Simulation summary

[r²SCAN] cubic yttria, nearest-neighbor Al_Y–Vac_O pair, charge +2, C1 symmetry, local vibrational mode: the highest of 3 (remark: the structure may be metastable in r2SCAN): angle between ⟨110⟩ and the displacement of the defect Al atom = 18 degrees